Relaxed structures from a DFT study of a Si dangling bond (backed by two Si and one O) near the interface of Al2O3 on Si(001)

They can include metastable forms and reference structures, such as a clean host or a free molecule. Learned potentials proposed many of the starting structures, and made any amorphous part.

A reaction's end (Al54H5O93Si104, charge -1), relaxed in r2SCAN:
256
Lattice="10.8885 0 0 0 10.8885 0 0.0498 0.3116 31.9149" pbc="T T T"
O 1.469 4.255 0.018
O 4.055 7.097 0.096
Si 8.379 2.58 0.548
Si 0.251 5.299 0.519
Si 5.123 5.922 0.529
Si 6.022 10.432 0.491
Si 7.756 8.767 0.625
Si 10.71 0.437 0.679
Si 2.581 3.197 0.673
Si 3.061 8.257 0.704
Si 6.885 1.336 1.84
Si 1.402 6.963 1.796
Si 6.83 6.974 1.825
Si 1.457 1.552 1.936
Si 9.587 4.164 1.867
Si 9.512 9.693 1.875
Si 4.123 4.34 1.971
Si 4.332 9.678 1.992
Si 5.537 2.843 3.144
Si 2.867 0.162 3.22
Si 8.232 5.594 3.151
Si 0.059 8.316 3.165
Si 8.231 0.136 3.341
Si 0.037 2.856 3.307
Si 2.731 5.662 3.3
Si 5.57 8.269 3.36
Si 6.885 4.22 4.53
Si 1.446 9.678 4.538
Si 4.182 1.54 4.59
Si 1.411 4.248 4.632
Si 9.586 6.958 4.553
Si 9.6 1.499 4.667
Si 4.136 6.959 4.659
Si 6.909 9.641 4.698
Si 5.525 5.565 5.936
Si 0.106 0.128 5.954
Si 5.521 0.16 5.979
Si 2.801 2.879 5.957
Si 8.23 2.892 5.958
Si 0.052 5.614 5.962
Si 2.782 8.341 5.965
Si 8.278 8.286 6.006
Si 1.448 1.501 7.323
Si 6.895 1.52 7.332
Si 4.172 4.228 7.311
Si 9.592 4.243 7.325
Si 6.881 6.923 7.327
Si 1.437 6.967 7.324
Si 4.147 9.684 7.332
Si 9.646 9.668 7.331
Si 2.795 0.144 8.699
Si 8.278 0.149 8.678
Si 0.067 2.863 8.674
Si 5.53 2.885 8.674
Si 2.82 5.596 8.664
Si 8.245 5.588 8.7
Si 0.099 8.324 8.698
Si 5.521 8.309 8.678
Si 4.181 1.514 10.008
Si 1.445 4.234 10.007
Si 9.608 6.978 10.031
Si 6.909 9.671 10.027
Si 9.612 1.507 10.082
Si 6.89 4.226 10.058
Si 4.175 6.941 10.06
Si 1.435 9.676 10.082
Si 2.802 2.849 11.341
Si 5.573 0.189 11.356
Si 8.219 2.861 11.437
Si 0.09 5.614 11.351
Si 5.576 5.606 11.434
Si 2.806 8.297 11.415
Si 8.261 8.321 11.416
Si 0.075 0.136 11.467
Si 4.19 4.172 12.68
Si 9.626 4.263 12.696
Si 4.241 9.686 12.661
Si 1.487 1.518 12.763
Si 6.885 1.48 12.842
Si 1.42 6.934 12.773
Si 6.963 6.956 12.832
Si 9.549 9.682 12.844
Si 10.901 2.863 14.027
Si 2.854 5.521 14.004
Si 2.903 10.987 14.05
Si 5.596 8.423 14.08
Si 5.471 2.856 14.155
Si 8.357 5.572 14.197
Si 0.029 8.285 14.157
Si 8.257 0.201 14.287
Si 4.153 7.029 15.23
Si 1.457 4.183 15.334
Si 6.84 4.265 15.448
Si 1.434 9.723 15.368
Si 9.444 1.827 15.544
Si 4.123 1.465 15.573
Si 9.633 6.956 15.685
Si 6.826 9.702 15.685
Si 0.406 0.68 16.338
Si 2.161 2.284 16.549
Si 5.696 5.967 16.596
Si 2.664 8.173 16.595
Si 0.543 5.797 16.741
Si 7.998 8.126 17.024
Si 5.574 0.355 17.12
O 1.602 7.011 17.134
O 6.866 6.94 17.279
Si 7.038 2.986 17.367
O 6.985 1.258 17.538
H 5.575 3.156 17.697
H 4.937 5.407 17.737
H 0.216 0.354 17.796
O 3.583 8.734 17.792
O 2.164 2.352 18.223
O 0.452 5.052 18.207
O 8.509 8.761 18.421
O 7.984 3.422 18.568
O 5.146 0.328 18.76
Al 1.571 0.836 19.242
Al 1.06 3.611 19.229
O 1.495 10.004 19.296
Al 7 0.869 19.441
Al 3.7 8.284 19.451
O 2.502 4.65 19.611
O 5.406 7.635 19.598
O 8.754 0.609 19.662
O 0.323 2.05 19.698
Al 1.147 6.031 19.754
O 5.452 4.684 19.903
O 7.893 5.647 19.917
Al 6.241 6.189 20.023
O 2.234 7.459 20.005
Al 8.629 9.64 19.959
O 10.68 7.193 20.123
Al 7.475 3.804 20.242
O 6.508 2.236 20.402
Al 0.843 8.766 20.363
O 6.878 10.158 20.364
Al 4.402 11.085 20.44
O 2.852 1.042 20.5
Al 9.803 1.625 20.644
Al 3.901 4.407 20.591
O 0.268 4.656 20.58
Al 9.102 6.645 20.73
O 4.247 9.385 20.737
O 10.162 9.619 20.822
Al 5.988 8.704 21.002
O 8.068 8.119 21.119
O 9.016 3.144 21.193
O 4.095 3.02 21.661
O 6.078 6.641 21.792
O 5.157 0.7 21.991
O 3.391 5.484 22.015
O 10.577 0.935 22.065
Al 2.774 1.878 22.056
Al 5.796 2.464 22.123
O 6.88 4.046 22.101
Al 10.396 4.425 22.138
O 1.365 9.201 22.125
O 9.062 5.697 22.265
O 1.494 3.091 22.404
Al 10.636 10.035 22.523
Al 4.63 6.462 22.758
O 6.191 9.127 22.776
Al 8.191 8.446 22.91
Al 6.637 10.916 22.94
O 7.325 1.658 22.965
Al 8.295 3.104 23
Al 2.15 4.627 22.975
O 0.697 5.59 23.058
Al 7.204 5.579 23.116
O 9.979 8.304 23.2
O 2.152 0.873 23.346
O 3.961 7.951 23.291
O 8.325 10.214 23.284
Al 2.409 8.755 23.421
Al 0.405 1.818 23.515
O 10.041 3.171 23.467
Al 10.884 6.977 23.945
O 5.257 2.722 23.999
O 5.466 5.572 23.998
O 7.639 7.147 23.98
O 7.923 4.344 24.334
Al 4.962 9.163 24.301
O 10.745 10.805 24.261
O 2.969 4.127 24.439
O 5.711 10.811 24.545
O 1.447 7.82 24.582
Al 4.729 4.207 24.718
O 3.171 9.734 24.759
Al 9.128 10.477 24.854
Al 2.108 0.434 25.096
Al 5.044 1.409 25.114
O 1.013 2.056 25.308
O 10.237 6.153 25.366
Al 8.856 5.059 25.604
O 3.415 1.56 25.72
Al 7.388 7.677 25.665
O 5.698 8.279 25.671
O 8.543 9.044 25.728
Al 2.294 3.155 25.858
O 8.558 0.611 26.202
Al 1.993 8.443 26.192
O 1.407 10.217 26.448
O 4.482 4.346 26.498
O 7.712 6.098 26.465
O 5.857 2.013 26.579
O 1.835 4.91 26.561
O 9.861 4.223 26.823
O 3.457 7.436 26.775
Al 0.271 5.747 26.917
Al 3.376 5.702 27.071
Al 7.345 1.372 27.18
O 0.79 7.522 27.186
Al 5.17 8.108 27.435
Al 8.218 9.751 27.385
O 2.722 2.895 27.744
Al 4.714 2.867 27.688
O 7.239 8.29 27.709
Al 0.392 10.859 27.755
Al 9.662 2.976 28.002
O 9.924 9.721 27.988
O 7.95 2.65 28.183
Al 7.607 6.591 28.188
O 7.04 10.891 28.222
O 10.603 1.517 28.346
O 5.645 6.541 28.277
O 4.668 9.426 28.396
O 9.429 6.89 28.545
Al 10.641 8.129 28.493
O 0.508 5.232 28.688
O 4.418 1.355 28.786
Al 1.894 4.195 28.882
O 3.307 5.278 28.857
O 1.792 10.938 28.931
Al 2.689 1.541 28.952
O 5.593 3.774 28.965
Al 5.444 10.756 29.127
O 7.954 5.223 29.305
Al 4.992 5.397 29.424
Al 7.275 3.637 29.539
Al 9.807 5.409 29.625
O 9.9 3.515 29.688
O 1.634 2.69 29.9
O 0.578 8.57 29.892
Al 10.841 2.071 30.187
Al 1.411 9.936 30.375
O 5.714 10.926 30.84
O 0.398 0.42 31.027
O 5.538 5.548 31.034
O 7.54 3.155 31.158
O 10.296 6.019 31.169
H 8.223 8.708 31.152
H 3.448 2.898 31.501
O 2.645 9.62 31.488
O 9.796 1.982 31.879

A reaction's end (Al54H5O93Si104, charge -1), relaxed in r2SCAN:
256
Lattice="10.8885 0 0 0 10.8885 0 0.0498 0.3116 31.9149" pbc="T T T"
O 1.45 4.238 0.04
O 4.036 7.089 0.112
Si 0.238 5.293 0.536
Si 5.108 5.917 0.542
Si 6.005 10.427 0.502
Si 8.37 2.578 0.558
Si 10.7 0.439 0.693
Si 2.563 3.187 0.711
Si 3.044 8.25 0.727
Si 7.738 8.762 0.652
Si 1.384 6.959 1.822
Si 6.869 1.335 1.852
Si 9.565 4.165 1.886
Si 6.806 6.971 1.852
Si 9.497 9.697 1.896
Si 1.432 1.549 1.973
Si 4.108 4.339 1.995
Si 4.312 9.677 2.012
Si 5.518 2.838 3.169
Si 8.206 5.59 3.179
Si 0.037 8.314 3.191
Si 2.844 0.154 3.251
Si 0.007 2.857 3.337
Si 2.712 5.658 3.327
Si 8.21 0.138 3.363
Si 5.545 8.268 3.387
Si 4.158 1.537 4.619
Si 6.859 4.216 4.565
Si 9.561 6.958 4.582
Si 1.421 9.673 4.573
Si 9.568 1.502 4.703
Si 1.385 4.247 4.662
Si 4.112 6.957 4.691
Si 6.885 9.642 4.724
Si 0.074 0.128 5.984
Si 5.494 0.158 6.006
Si 2.773 2.875 5.985
Si 8.196 2.89 6.001
Si 0.024 5.615 5.991
Si 5.496 5.561 5.97
Si 2.755 8.335 5.997
Si 8.249 8.283 6.033
Si 4.134 4.227 7.347
Si 1.415 1.502 7.357
Si 6.853 1.517 7.376
Si 9.564 4.247 7.363
Si 6.851 6.922 7.36
Si 1.404 6.967 7.36
Si 4.117 9.684 7.362
Si 9.61 9.671 7.363
Si 2.758 0.138 8.723
Si 8.237 0.147 8.712
Si 0.036 2.864 8.708
Si 5.479 2.879 8.714
Si 2.776 5.588 8.7
Si 8.217 5.594 8.733
Si 0.069 8.33 8.723
Si 5.488 8.306 8.704
Si 4.126 1.498 10.053
Si 9.578 1.504 10.112
Si 1.405 4.228 10.061
Si 6.854 4.225 10.078
Si 4.142 6.933 10.08
Si 9.588 6.986 10.063
Si 1.4 9.68 10.116
Si 6.87 9.664 10.063
Si 5.525 0.175 11.377
Si 2.738 2.822 11.39
Si 0.051 5.623 11.386
Si 5.541 5.604 11.434
Si 2.763 8.288 11.425
Si 8.228 8.315 11.437
Si 0.038 0.144 11.492
Si 8.175 2.852 11.451
Si 4.162 4.16 12.673
Si 9.529 4.306 12.711
Si 4.176 9.686 12.68
Si 1.395 1.523 12.845
Si 6.923 6.946 12.839
Si 1.377 6.951 12.805
Si 6.822 1.482 12.856
Si 9.517 9.691 12.865
Si 10.841 2.966 14.036
Si 2.805 5.481 13.957
Si 5.601 8.452 14.037
Si 2.856 10.986 14.061
Si 5.431 2.853 14.165
Si 8.253 5.565 14.225
Si 10.859 8.271 14.17
Si 8.142 0.164 14.285
Si 4.367 6.808 15.061
Si 1.443 4.196 15.366
Si 1.328 9.774 15.355
Si 9.457 1.726 15.508
Si 6.803 4.188 15.539
H 3.204 7.826 15.496
Si 4.089 1.46 15.559
Si 9.576 6.934 15.685
Si 6.767 9.685 15.723
Si 0.403 0.695 16.401
Si 2.148 2.289 16.546
Si 0.496 5.804 16.735
Si 5.703 5.898 16.672
Si 2.41 8.348 16.756
Si 7.926 2.735 17.028
Si 7.965 8.094 17.026
Si 5.585 0.423 17.074
O 1.549 7.03 17.186
O 6.848 6.895 17.344
O 6.954 1.379 17.52
H 0.107 0.329 17.823
H 4.827 5.419 17.758
O 3.599 8.671 17.764
O 2.209 2.356 18.224
O 0.432 5.045 18.197
O 8.517 8.744 18.402
O 8.268 3.345 18.468
O 5.189 0.358 18.73
Al 1.611 0.837 19.228
Al 1.079 3.613 19.211
O 1.515 9.995 19.232
Al 7.015 0.882 19.39
Al 3.748 8.252 19.441
O 8.779 0.607 19.6
O 2.518 4.67 19.568
O 5.442 7.617 19.588
O 0.352 2.041 19.669
Al 1.17 6.035 19.725
O 5.446 4.689 19.815
O 7.937 5.612 19.857
Al 8.651 9.639 19.924
Al 6.276 6.158 20.004
O 2.261 7.465 19.987
Al 7.623 3.772 20.127
O 10.706 7.199 20.092
O 6.581 2.284 20.317
Al 0.868 8.772 20.341
O 6.911 10.164 20.33
Al 4.434 11.083 20.402
O 2.875 1.017 20.49
Al 3.92 4.415 20.547
Al 9.836 1.602 20.611
O 0.303 4.662 20.565
Al 9.132 6.634 20.693
O 4.285 9.386 20.695
O 10.186 9.628 20.79
Al 6.032 8.704 20.969
O 8.092 8.107 21.085
O 9.073 3.133 21.152
O 4.133 3.019 21.603
O 6.116 6.617 21.766
O 5.217 0.721 21.921
O 10.613 0.929 22.036
Al 2.814 1.883 22.035
O 6.931 4.051 22.05
O 3.422 5.482 21.984
Al 5.851 2.49 22.053
Al 10.441 4.428 22.124
O 1.392 9.207 22.097
O 9.096 5.691 22.226
O 1.533 3.096 22.373
Al 10.655 10.033 22.504
Al 4.662 6.459 22.733
O 6.221 9.128 22.739
O 7.368 1.661 22.902
Al 8.219 8.439 22.884
Al 6.671 10.922 22.895
Al 8.33 3.111 22.959
Al 2.185 4.631 22.954
O 0.732 5.594 23.043
Al 7.232 5.57 23.086
O 10.009 8.298 23.168
O 8.358 10.211 23.248
O 2.186 0.877 23.324
O 3.989 7.953 23.255
O 10.075 3.168 23.435
Al 2.436 8.762 23.399
Al 0.438 1.811 23.494
Al 10.913 6.978 23.933
O 5.295 2.726 23.958
O 5.495 5.567 23.974
O 7.665 7.142 23.952
O 10.763 10.809 24.237
O 7.958 4.342 24.301
Al 4.991 9.168 24.271
O 3.001 4.125 24.413
O 5.739 10.821 24.495
O 1.472 7.833 24.563
Al 4.76 4.203 24.697
O 3.207 9.744 24.725
Al 9.146 10.48 24.831
Al 2.15 0.441 25.081
Al 5.083 1.419 25.084
O 1.05 2.057 25.282
O 10.261 6.149 25.347
Al 8.88 5.053 25.586
Al 7.411 7.672 25.642
O 5.721 8.282 25.642
O 3.454 1.57 25.695
O 8.564 9.042 25.695
Al 2.324 3.161 25.844
O 8.564 0.606 26.179
Al 2.014 8.44 26.184
O 7.731 6.09 26.44
O 1.444 10.222 26.435
O 4.501 4.34 26.477
O 1.859 4.914 26.532
O 5.885 2.015 26.559
O 9.881 4.215 26.806
O 3.481 7.434 26.754
Al 0.292 5.74 26.904
Al 3.398 5.699 27.057
Al 7.366 1.371 27.176
O 0.81 7.518 27.169
Al 5.196 8.107 27.414
Al 8.237 9.751 27.358
O 2.741 2.894 27.732
Al 4.736 2.864 27.675
O 7.262 8.284 27.673
Al 0.422 10.857 27.75
Al 9.686 2.976 27.997
O 9.945 9.72 27.951
O 7.972 2.648 28.176
Al 7.627 6.584 28.168
O 7.062 10.886 28.212
O 10.624 1.515 28.337
O 5.665 6.54 28.262
O 4.696 9.426 28.372
O 9.45 6.882 28.523
Al 10.655 8.129 28.472
O 0.529 5.224 28.672
O 4.44 1.353 28.771
O 3.326 5.277 28.84
Al 1.916 4.191 28.884
O 1.811 10.938 28.935
Al 2.711 1.542 28.95
O 5.612 3.778 28.952
Al 5.464 10.751 29.125
O 7.972 5.222 29.292
Al 5.01 5.401 29.421
Al 7.293 3.636 29.535
Al 9.827 5.408 29.62
O 9.919 3.515 29.682
O 1.652 2.689 29.894
O 0.581 8.585 29.869
Al 10.855 2.074 30.196
Al 1.412 9.941 30.384
O 5.711 10.914 30.841
O 0.403 0.427 31.037
O 5.529 5.556 31.037
O 7.548 3.157 31.154
O 10.31 6.015 31.165
H 8.205 8.7 31.179
H 3.424 2.875 31.54
O 2.633 9.607 31.502
O 9.794 1.986 31.882

A reaction's end (Al54H5O93Si104, charge -1), relaxed in r2SCAN:
256
Lattice="10.8885 0 0 0 10.8885 0 0.0498 0.3116 31.9149" pbc="T T T"
O 1.442 4.243 0.038
O 4.031 7.097 0.102
Si 8.368 2.584 0.546
Si 0.232 5.3 0.527
Si 5.104 5.925 0.531
Si 6.001 10.434 0.494
Si 7.732 8.767 0.641
Si 10.695 0.445 0.68
Si 2.557 3.193 0.698
Si 3.041 8.259 0.713
Si 6.862 1.345 1.838
Si 1.377 6.97 1.803
Si 6.799 6.979 1.842
Si 9.557 4.173 1.873
Si 9.49 9.703 1.881
Si 1.426 1.554 1.96
Si 4.101 4.347 1.98
Si 4.307 9.685 2
Si 2.837 0.161 3.236
Si 5.51 2.846 3.153
Si 8.198 5.596 3.166
Si 0.03 8.321 3.173
Si 8.201 0.144 3.347
Si 10.887 2.863 3.321
Si 2.702 5.668 3.307
Si 5.536 8.275 3.376
Si 6.848 4.224 4.548
Si 4.15 1.546 4.601
Si 1.375 4.258 4.639
Si 9.552 6.965 4.564
Si 1.41 9.681 4.554
Si 9.558 1.509 4.684
Si 4.096 6.967 4.674
Si 6.876 9.651 4.708
Si 0.063 0.134 5.968
Si 5.485 0.167 5.994
Si 2.761 2.886 5.965
Si 8.186 2.898 5.985
Si 0.016 5.621 5.975
Si 5.48 5.568 5.951
Si 2.741 8.345 5.987
Si 8.24 8.293 6.016
Si 1.404 1.512 7.333
Si 4.121 4.233 7.328
Si 9.554 4.255 7.345
Si 6.836 6.931 7.334
Si 1.389 6.975 7.347
Si 4.106 9.695 7.348
Si 9.6 9.677 7.348
Si 6.844 1.528 7.362
Si 2.749 0.157 8.71
Si 8.231 0.154 8.702
Si 0.025 2.868 8.694
Si 5.469 2.892 8.702
Si 2.766 5.596 8.686
Si 8.196 5.6 8.71
Si 0.049 8.336 8.722
Si 5.476 8.313 8.691
Si 4.111 1.523 10.047
Si 1.392 4.236 10.04
Si 6.857 9.676 10.049
Si 9.565 1.513 10.105
Si 6.848 4.233 10.067
Si 4.131 6.941 10.068
Si 9.547 6.991 10.053
Si 1.39 9.698 10.098
Si 5.51 0.187 11.378
Si 2.735 2.858 11.401
Si 5.537 5.612 11.441
Si 10.894 5.607 11.365
Si 2.755 8.303 11.409
Si 0.038 0.161 11.499
Si 8.17 2.87 11.454
Si 8.202 8.332 11.453
Si 4.152 4.196 12.697
Si 9.545 4.271 12.741
Si 1.352 6.941 12.737
Si 4.173 9.684 12.681
Si 1.387 1.557 12.846
Si 6.815 1.5 12.853
Si 6.894 6.968 12.868
Si 9.517 9.698 12.864
Si 2.807 5.577 13.954
Si 0.056 3.062 14.136
Si 5.524 8.429 14.123
Si 2.832 10.985 14.055
Si 5.415 2.862 14.193
Si 8.258 5.559 14.237
Si 10.867 8.26 14.157
Si 8.169 0.189 14.291
Si 4.135 6.976 15.265
Si 1.418 9.659 15.362
Si 9.541 1.712 15.499
Si 4.091 1.418 15.575
Si 1.782 4.242 15.572
Si 6.804 4.191 15.558
Si 9.622 6.9 15.685
Si 6.808 9.677 15.714
Si 0.404 0.531 16.463
H 2.984 4.632 16.548
Si 2.139 2.149 16.603
Si 2.662 8.147 16.634
Si 5.68 5.923 16.66
Si 0.586 5.806 16.762
Si 7.971 2.725 17.036
Si 8.011 8.087 17.021
Si 5.619 0.405 17.085
O 1.536 7.086 17.249
O 6.874 6.908 17.291
O 6.984 1.372 17.515
H 4.916 5.436 17.819
O 3.607 8.738 17.799
H 10.908 0.193 17.862
O 0.448 5.04 18.221
O 2.232 2.32 18.267
O 8.535 8.741 18.406
O 8.285 3.337 18.482
O 5.219 0.36 18.738
Al 1.103 3.615 19.23
Al 1.635 0.843 19.289
O 1.522 10.019 19.293
Al 7.037 0.883 19.395
Al 3.748 8.27 19.451
O 8.797 0.606 19.608
O 2.538 4.664 19.593
O 5.452 7.618 19.594
O 0.36 2.046 19.682
Al 1.19 6.041 19.73
O 5.478 4.67 19.843
O 7.947 5.615 19.856
Al 8.666 9.636 19.93
Al 6.284 6.158 20.002
O 2.278 7.467 20.023
Al 7.623 3.776 20.134
O 10.718 7.198 20.102
O 6.598 2.276 20.331
O 6.928 10.166 20.34
Al 0.88 8.768 20.355
Al 4.464 11.083 20.416
O 2.914 1.026 20.524
Al 9.846 1.607 20.621
Al 3.942 4.412 20.563
O 0.328 4.665 20.586
Al 9.143 6.634 20.692
O 4.307 9.389 20.714
O 10.19 9.62 20.809
Al 6.048 8.701 20.973
O 8.1 8.105 21.089
O 9.082 3.138 21.162
O 4.159 3.026 21.63
O 6.131 6.614 21.771
O 5.238 0.723 21.94
O 10.626 0.931 22.045
O 3.438 5.483 21.998
Al 2.849 1.885 22.065
Al 5.872 2.49 22.067
O 6.946 4.048 22.063
Al 10.447 4.437 22.132
O 1.399 9.206 22.117
O 9.103 5.695 22.23
O 1.558 3.088 22.393
Al 10.667 10.034 22.513
Al 4.677 6.462 22.739
O 6.238 9.126 22.747
O 7.386 1.661 22.922
Al 8.232 8.439 22.885
Al 6.688 10.922 22.906
Al 8.346 3.113 22.967
Al 2.196 4.634 22.959
O 0.741 5.592 23.06
Al 7.246 5.572 23.087
O 10.019 8.3 23.185
O 2.204 0.871 23.339
O 4.004 7.955 23.265
O 8.371 10.21 23.259
O 10.092 3.172 23.441
Al 2.449 8.759 23.408
Al 0.455 1.816 23.497
Al 0.038 6.983 23.94
O 5.308 2.727 23.972
O 5.51 5.572 23.983
O 7.679 7.143 23.956
O 10.777 10.81 24.248
O 7.973 4.346 24.309
Al 5.006 9.167 24.276
O 3.011 4.134 24.426
O 5.752 10.819 24.506
O 1.488 7.829 24.573
Al 4.773 4.207 24.7
O 3.218 9.736 24.744
Al 9.161 10.477 24.838
Al 2.159 0.438 25.089
Al 5.093 1.417 25.089
O 1.059 2.058 25.291
O 10.272 6.16 25.358
Al 8.891 5.063 25.588
Al 7.423 7.674 25.639
O 5.735 8.283 25.649
O 3.464 1.569 25.703
O 8.576 9.042 25.708
Al 2.336 3.159 25.844
O 8.58 0.604 26.189
Al 2.033 8.446 26.186
O 7.741 6.098 26.445
O 1.452 10.224 26.44
O 4.516 4.343 26.482
O 5.894 2.012 26.564
O 1.868 4.911 26.556
O 9.892 4.226 26.81
O 3.495 7.436 26.757
Al 0.302 5.753 26.91
Al 3.414 5.703 27.056
Al 7.376 1.371 27.175
O 0.827 7.527 27.179
Al 5.208 8.11 27.417
Al 8.246 9.753 27.366
O 2.753 2.893 27.729
Al 4.744 2.864 27.674
O 7.267 8.292 27.691
Al 0.424 10.865 27.742
Al 9.691 2.982 27.991
O 9.955 9.725 27.963
O 7.979 2.654 28.17
Al 7.634 6.592 28.17
O 7.07 10.891 28.218
O 10.63 1.523 28.334
O 5.674 6.542 28.262
O 4.699 9.429 28.373
O 9.458 6.889 28.523
Al 10.666 8.134 28.478
O 0.533 5.234 28.68
O 4.446 1.355 28.774
O 3.335 5.28 28.84
Al 2.717 1.546 28.947
Al 1.923 4.198 28.856
O 1.812 10.945 28.934
O 5.618 3.778 28.952
Al 5.468 10.755 29.118
O 7.976 5.229 29.292
Al 5.018 5.401 29.415
Al 7.301 3.64 29.524
Al 9.83 5.414 29.614
O 9.919 3.52 29.679
O 1.657 2.7 29.885
O 0.582 8.582 29.886
Al 10.863 2.082 30.182
Al 1.412 9.948 30.377
O 5.71 10.918 30.837
O 0.401 0.435 31.029
O 5.533 5.561 31.034
O 7.543 3.159 31.146
O 10.297 6.023 31.164
H 8.197 8.703 31.168
H 3.421 2.88 31.532
O 2.636 9.626 31.497
O 9.79 1.992 31.878
